Task: estimate the GGA-PBEsol result for randomly distributed As_Ru substitutional defects in hexagonal Ru in P6₃/mmc (defect-to-lattice-site ratio 12.0:100).
Answer: typical distance from As to the nearest As 2.93 Å, typical distance from As to the nearest Ru 2.53 Å and typical distance from Ru to the nearest Ru 2.60 Å